Within r2SCAN meta-GGA, rhombohedral Hf₃VFe₈ [R3m, #160] (remark: doubtful) is found to have an electronic density of states near the Fermi level (within about 0.4 eV) of 0.659 states/eV per atom, a spin polarization around the Fermi energy of -27.02 % and a max. atomic spin moment m_s of 2.497 μB.